Computed values

* N$_6$TaTi$_2$W$_3$ [Pmm2, No. 25], Ta$_\text{W}^{0}$ (site 2 of 2), 24-atom cell: SCAN+rVV10 DOS within ~0.4 eV of E$_F$ 0.116 states/eV per atom
* MgPt$_4$ScSi$_2$ [Amm2, No. 38], Sc$_\text{Pt}^{0}$ (site 1 of 2), 24-atom cell: hybrid DFT (HSE06) DOS within ~0.4 eV of E$_F$ 0.294 states/eV per atom
* HfPtTe$_4$ [P$\bar{3}$m1, No. 164], V$_\text{Te}^{0}$ (next to 3 Hf), 24-atom cell: r2SCAN+rVV10 DOS within ~0.4 eV of E$_F$ 0.330 states/eV per atom
* CrMnPd$_6$ [P4/mmm, No. 123]: N12 DOS within ~0.4 eV of E$_F$ 1.214 states/eV per atom, spin polarization near E$_F$ 30.83 %, maximum spin magnetic moment on a single atom 3.816 Bohr magnetons
* Ge$_2$Mo$_3$Si$_4$ [I4/mmm, No. 139], Bi$_\text{Ge}$, 10% Bi: AM05 DOS within ~0.4 eV of E$_F$ 0.184 states/eV per atom
* NbPd$_2$Pt$_5$ [I4/mmm, No. 139], Pt$_\text{Nb}^{0}$, 32-atom cell: hybrid DFT (HSE06) DOS within ~0.4 eV of E$_F$ 0.743 states/eV per atom
* AlV$_3$W$_2$ [P4/mmm, No. 123]: vdW-DF3-opt2 (remark: doubtful: the average over energy may be far from the value at the Fermi level itself, and can even change the other way) DOS within ~0.4 eV of E$_F$ 0.863 states/eV per atom
* Mo$_3$Se$_7$TeV [P3m1, No. 156], Sb$_\text{Se}$ (site 7 of 7), 14.3% Sb: r2SCAN+D3(BJ) DOS within ~0.4 eV of E$_F$ 0.339 states/eV per atom, spin polarization near E$_F$ -12.32 %, M$_{tot}$ per cell 1.37 Bohr magnetons, maximum spin magnetic moment on a single atom 1.091 Bohr magnetons
* Al$_4$B$_7$GaP$_{12}$ [P3m1, No. 156], far pair: DFT-PBEsol DOS within ~0.4 eV of E$_F$ 0.052 states/eV per atom
* Ir$_4$Sc$_3$Ti [P4/mmm, No. 123], V$_\text{Ti}^{0}$, 32-atom cell: r2SCAN+SOC DOS within ~0.4 eV of E$_F$ 0.329 states/eV per atom
* Al$_3$VZr$_2$ [R$\bar{3}$m, No. 166], Al$_\text{Zr}^{0}$, 24-atom cell: DFT (r2SCAN) DOS within ~0.4 eV of E$_F$ 0.728 states/eV per atom
* NiAs-type ScTe, B$_\text{Te}$, 25% B: WC DOS within ~0.4 eV of E$_F$ 0.775 states/eV per atom